Simulation summary

At the HSE06 level, Rb2TiWN4 (space group I-4) (+2% biaxial strain in the (001) plane) shows a conduction-band effective mass of 0.53 mₑ.
At the PET-OMat-S (machine-learned potential) level, Hg2Pt2Ga (space group P4/mbm) shows a ΔE (vs. Immm phase) of 54.45 meV/atom.
At the r²SCAN+D3(BJ) level, ScAuP2Se6 (space group P-31c) shows a conduction-band effective mass of 0.31 mₑ.
At the HSE06 level, In2Al3As4Sb (space group Imm2) shows a computed E_g of 1.45 eV.